Calculated properties

compound	space group	case	functional	result
Fe$_2$CoAl$_4$	I4/mmm	neutral Fe monovacancy, 28-atom cell, chemical potentials of the pure elements	r2SCAN	energy of formation 0.28 eV
WRh$_3$(10$\bar{1}$0) surface	P6$_3$/mmc	4.7 Å thick film	HSE06	calculated VBM–CBM gap 0.00 eV
Ti$_3$Ir$_2$Zn$_3$	P$\bar{6}$2m	-	HSE06	calculated VBM–CBM gap 0.00 eV
TiTa2NbMo4	R-3m	(11-20) surface, 9.0 Å film	HSE12	N(E) within ~0.2 eV of E$_F$ 0.565 states/eV per atom